First-principles data

1. Mn2Co3Si (P-3m1): r²SCAN calculated density 7.87 g/cm^3, energy relative to competing phases 24 meV/atom, atomisation energy per atom 4.58 eV/atom, Fermi-level density of states 0.24 per eV per atom
2. Cd5OS4 (I-4m2): Boltzmann equation in r2SCAN highest-to-lowest directional ratio of lattice thermal conductivity κl at 300 K obtained by solving the BTE with r2SCAN force constants 1.54, smallest principal value of the lattice thermal conductivity tensor at 300 K from the Boltzmann transport equation with r²SCAN 4.33 W/mK, mean relative phonon linewidth at 300 K (r2SCAN) 1.3 %, average lattice thermal conductivity at 300 K from the Boltzmann transport equation with r2SCAN 5.89 W/mK
3. Mg3Ga2S6 (R3): r²SCAN shear modulus G 21 GPa, tensile modulus 53 GPa
4. Sr4PdO6 (12-32) (R-3c): r²SCAN surface energy 1.16 J/m²
5. Mg6GaGe2 (P-62m), wavelength: 1240, thickness: 10: r2SCAN+rVV10 smallest eigenvalue of the plasma frequency tensor 2.78 eV, Ep,mid/Ep,max of the three principal plasma energies 0.44, reflectance at 1240 nm 62 %, localised surface plasmon Q factor (−ε1/ε2) for 1240 nm light 0.00, CIE 1976 lightness (L*) 84, color coordinate a* -5
6. Li3CuFe2O6 (C2/m): r2SCAN+U volume per atom 8.9 A^3/atom
7. Li4Mn3V3W2O16 (Cm): r2SCAN+U K0 111 GPa
8. CaTi2N3 (P-3m1): anisotropic Eliashberg theory in r2SCAN superconducting transition temperature from anisotropic Eliashberg theory with the r2SCAN functional 11.4 K
9. Cr2AlC MAX phase (20-21), spin-unpolarized: PBEsol surface energy 2.45 J/m²
10. BaIn2P2 (P6_3/mmc): G0W0@r2SCAN, with spin-orbit coupling where it matters, averaged at 300 K, over all directions average hole effective mass (G0W0) 0.174 m_0
11. CuPdSbS3 (P2_12_12_1): r²SCAN r2SCAN high-frequency relative permittivity 17.29
12. Ba3Mo2O9 (R-3c): r²SCAN calculated density 6.02 g/cm^3, energy relative to competing phases 8 meV/atom, atomisation energy per atom 5.86 eV/atom
13. Zr3GaO (Cmcm): r2SCAN with the coupling to phonons electronic heat capacity coefficient γel (r2SCAN functional) 8.61 mJ/(mol K²)
14. CuAl3As2Se2 (P-4m2), temperature: 300: HSE06 lattice thermal conductivity along the most conductive direction at 300 K from the Boltzmann transport equation with HSE06 11.56 W/mK, direction-averaged LTC in the isotopically pure limit at 300 K (phonon BTE at the HSE06 level) 9.58 W/mK, four-phonon scattering fraction for heat-carrying phonons at 300 K (BTE, HSE06) 14.0 %, phonon mean free path at which the normalized cumulative κL reaches 0.5 (BTE with HSE06, T = 300 K) 103.7 nm, 300 K lattice thermal conductivity (LTC) along a from the Peierls–Boltzmann equation using HSE06 11.56 W/mK, lattice thermal conductivity κb at 300 K from HSE06 BTE calculations 11.56 W/mK
15. BaGe2O5 (C2/c): r2SCANh computed min. direct gap 3.92 eV, calculated density 5.86 g/cm^3
16. Ba2SnSi2O8 (P4bm): r2SCAN+U ΔHf -2.96 eV/atom
17. ZnBeTe2 (P-4m2), gap: HSE06, wavelength: 589, thickness: 500: r2SCAN with spin-orbit coupling, by independent particles and with the shift to HSE06's gap, at 589 nm n(589 nm) with SOC (for ħω < direct Eg) 2.89, birefringence at 589 nm (if below the direct band gap, with SOC) 0.017
18. SrNb8O14 (Pbam), temperature: 600, bands: hse06, carriers: electrons, doping: 19: AMSET without the carriers' screening of phonons (r2SCAN's bands fitted to HSE06's, with spin-orbit coupling) AMSET electron drift mobility at T = 600 K 6 cm²/(V s), electron drift mobility along the second-best axis at T = 600 K from AMSET 4 cm²/(V s), ratio of POP to total scattering rate for electrons in the pristine crystal at T = 600 K 99 %, Fröhlich scattering rate for electrons in the pristine material at 600 K 228.0 per ps, electron mobility at n = 10¹⁹ cm⁻³ and 600 K (AMSET) 6 cm²/(V s), AMSET n-type conductivity at 600 K for n = 10¹⁹ cm⁻³ 10 S/cm
19. ordered VW0.5Mo0.5 (F-43m): r²SCAN bandwidth of hyperbolic dispersion 0.00 eV, C* value in CIELAB colour space 3, CIE 1976 lightness (L*) 80.8, color coordinate a* -1, b* (yellowness/blueness) 3, smallest eigenvalue of the plasma frequency tensor 7.23 eV
20. CaCoIO6 (P312): r²SCAN K0 120 GPa
21. Ba3Al2Sn2 (Immm): r2SCAN+rVV10, with independent particles thin-film extinction coefficient (k) at λ = 248 nm 2.03, thin-film refractive index (n) at λ = 248 nm 1.34
22. Sr2HoNbO6 (I4/m): HSE06 (remark: 4f levels left out) computed min. direct gap 4.89 eV
23. SrSc2Se4 (Fd-3m): r²SCAN maximum eigenvalue of the hole effective-mass tensor 2.55 m_0, VB1–VB2 splitting at the VBM 0.00 eV, minimum energy spacing between the highest and second-highest valence bands near the band edge 0.00 eV, absolute VBM offset between spin channels 0.00 eV
24. ThMo2Si2C (001) (P4/mmm): r²SCAN surface energy 1.80 J/m²